Calculations on the (11-20) surface of BaCdOPo (P63mc) (11.1 Å film) with HISS yield an electron affinity (EA) of 2.6 eV. With DFT (r2SCAN), we obtain for a neutral O interstitial in K4Ta3BiO12 (Im-3m) (40-atom cell) a theoretical largest energy gap near the Fermi level of 1.356 eV and a theoretical E_gap (HOMO-LUMO) of 1.356 eV. With WC, we obtain for the (001) face of Ga2RhMg3 (Immm) (7.7 Å thick) (remark: doubtful: it includes the strain energy of another functional's geometry) a γ_surf of 0.9 J/m^2. With DFT (r2SCAN), we obtain for ZnMgCaBa (F-43m) an a of 8.059 Å.